Calculated properties

We ran r2SCANh on YCoHfN3 (space group Pmmn) and found that its theoretical band gap is 1.1 eV. When MnFeGa₂Rh₄O₁₂ (space group P1, #1) is calculated with r2SCAN+U, the density is 6.90 g/cm³ and the energy above competing phases is 23 meV/atom. We ran r2SCAN meta-GGA on YTa₃N₆ (space group P2₁2₁2₁, #19) and found that its net magnetic moment is 0.0 μB/atom. We ran r2SCAN meta-GGA on InSi₃N₅ (space group Imm2, #44) and found that its formation energy is -0.8 eV/atom. We ran r2SCAN+rVV10 on CaSnN₂ (space group Fdd2, #43) and found that its formation energy is -0.6 eV/atom. When Li₂V₃O₅ (space group P4₁, #76) is calculated with r2SCAN+U, the shear modulus is 98 GPa and the Young's modulus is 245 GPa. When Pt₂GaSe₅F (space group P3̄m1, #164) is calculated with r2SCAN+rVV10, the formation energy is -0.8 eV/atom. We ran r2SCAN meta-GGA on Ba₃MgO₄ (space group P4/nmm, #129) and found that its theoretical least direct gap is 2.51 eV. We ran HSE06 hybrid DFT on Na₃Si₃N₅ (space group P1̄, #2) and found that its net magnetic moment is 0.0 μB/atom. We ran r2SCAN meta-GGA on a (105)-oriented Fe₅B₃ surface (space group I4/mcm, #140) and found that its surface energy is 2.8 J/m2. We ran r2SCAN meta-GGA on anhydrous calcium sulfate (CaSO₄) (space group I4̄, #82) and found that its formation energy is -2.2 eV/atom. When CaSO4 (anhydrite, Cmcm) is measured, the formation enthalpy is -2.475 eV/atom (298 K). When Y₄MnFe₃O₁₂ (space group P2₁/c, #14) is calculated with r2SCAN meta-GGA, the theoretical band gap is 0.4 eV.